DFT results

hybrid DFT (HSE06) run on interstitial H near the Ge(001)/Al2O3 interface, 0.5 Å into the amorphous Al2O3 from interface 2, the lower (001) face of Ge against Al2O3, bonded to 1 O at charge +1, bonded to 1 O at charge -1 (remark: one site in one model; this method missed its lab check) finished: one third of the trace of the 73Ge hyperfine tensor A, atom with the most spin, charge state 0 = -152.1 MHz